| formula | symmetry | system | experimental value | functional | remark | surface energy per unit area [J m⁻²] |
|---|---|---|---|---|---|---|
| 6H-SiC | P6₃mc | (112̄0) face | SiC (hexagonal, P63mc): mean surface energy 3 J/m² | DFT (r2SCAN) | - | 3.09 |
| LuTi₂N₂ | Immm | (105) face | - | DFT (PBEsol) | - | 1.81 |
| Ti2FeAl3 | R-3m | (11-23) surface | - | DFT (r2SCAN) | - | 1.82 |
| BaIrO₄ | P1̄ | (111̄) face | - | DFT (r2SCAN) | - | 0.44 |
| CrVO₅ | P2₁/m | (110) face | - | r2SCAN+U+rVV10 | - | 0.54 |
| Cs3InS3 | C2/m | (110) surface | - | r2SCAN+rVV10 | - | 0.31 |
| TiS₃ | P2₁/m | (001) face | - | r2SCAN+rVV10 | - | 0.18 |
| Sc₄Ti₃WN₈ | Pmmn | (011) face | - | DFT (r2SCAN) | - | 2.23 |
| Pd6GaSb | P4/mmm | (113) surface | - | DFT (r2SCAN) | - | 1.35 |
| Y₃Sb₅O₁₂ | I4̄3m | (321) face | - | DFT (r2SCAN) | may be polar | 0.92 |
| Ga₂BAs₃ | Cc | (021) face | - | DFT (r2SCAN) | - | 0.86 |
| NaSc₈HfW₃C₉F₆ | Cm | (001) face | - | DFT (r2SCAN) | - | 0.40 |
| YCdAsSe | C2/m | (111̄) face | - | r2SCAN+rVV10 | - | 0.71 |
| ReTe₃ | Im3̄ | (100) face | - | r2SCAN+rVV10 | - | 0.40 |
| WRe₇ | Fm3̄m | (110) face | - | DFT (r2SCAN) | - | 3.28 |
| Sc₇Hf₁₂TiMo₄N₂₄ | P1 | (101̄) face | - | DFT (r2SCAN) | - | 2.15 |
| LaP | P6₃/mmc | (202̄1) face | - | DFT (r2SCAN) | - | 0.89 |
| KBa₃CaB₃N₆ | R3̄m | (325̄1) face | - | DFT (r2SCAN) | may be polar | 0.96 |
| Sc₄Cu₇Be | P3̄m1 | (101̄0) face | - | DFT (r2SCAN) | - | 1.54 |
| Tl₈TiO₆ | R3̄ | (112̄0) face | - | r2SCAN+rVV10 | perhaps lowered by a distortion | 0.30 |
| Li₃Ga₅N₆ | R3m | (101̄0) face | - | DFT (r2SCAN) | may be polar | 1.61 |
| CsIn₃Br₆ | Pnnm | (021) face | - | r2SCAN+rVV10 | perhaps lowered by a distortion | 0.17 |
| BiSc5Te4 | Immm | (001) surface | - | r2SCAN+rVV10 | - | 0.75 |
| NiCuSb₂ | P3̄m1 | (011̄2) face, nonmagnetic calculation | - | DFT (r2SCAN) | - | 0.76 |